DFT results

We ran ωB97M-V//ωB97X-D3(BJ) on the gas-phase dissociative ionization e⁻ + Mo(C4H6)(CO)2 → Mo(C4H6)(CO)⁺ + CO + 2 e⁻ (ligand: butadiene) (remark: not checked against measurements; far from the other functionals; a ground state's spin is unsure) and found that its thermodynamic threshold (T = 0 K) is 8.27 eV. We ran B2GP-PLYP-D3(BJ)//ωB97X-D3(BJ) on the gas-phase dissociative ionization e⁻ + Re(O)H → ReH + O⁺ + 2 e⁻ (remark: not checked against measurements; includes a large, rough spin-orbit shift; a ground state's spin is unsure) and found that its thermodynamic threshold (T = 0 K) is 20.22 eV.